{"formula": "Ga2AlN3", "sg": "#36", "xc": "PBEsol", "cell parameter a [Å]": 3.158, "lattice parameter b [Å]": 16.40, "length of lattice vector c [Å]": 5.127}
{"formula": "ordered In0.5Ga0.5Se", "sg": "#156", "xc": "r2SCAN+D3(BJ)", "cell parameter a [Å]": 3.880, "length of lattice vector c [Å]": 16.52, "calculated density [g/cc]": 5.282, "average distance from each atom to its closest neighbor [Å]": 2.555, "mean spacing of neighbouring layers [Å]": 8.259}
{"formula": "K2PdH4", "sg": "#139", "xc": "PBEsol", "cell parameter a [Å]": 3.763, "length of lattice vector c [Å]": 17.97}
{"formula": "Al6Sb4AsP", "sg": "#3", "case": "tin dopant on an antimony site (Sn_Sb) (site 1 of 2), 1 in every 8 substituted", "xc": "PBE", "cell parameter a [Å]": 5.982, "lattice parameter b [Å]": 5.990, "length of lattice vector c [Å]": 9.642, "average nearest-neighbor distance at the 4-coordinate dopant site [Å]": 2.667, "atomic volume change ΔΩ/Ω0 [%]": 0.122}